Computed values

r2SCAN+rVV10 predicts that the band of the umbrella of CH3 bonded to Hf (one mode per cell) at the reacting site after the step O-H* + Hf(MeCp)2Me(OMe) → O-Hf(MeCp)2Me* + MeOH on Q³ α-cristobalite SiO₂(101) surface (4.9 SiOH nm⁻²) (1.6 nm² cell) (remark: such values missed their lab check in r2SCAN+rVV10; the product may have lower forms) has a harmonic frequency ω of 1145 cm-1 and a harmonic frequency of the deuterated isotopologue (D replacing H) of 886 cm-1.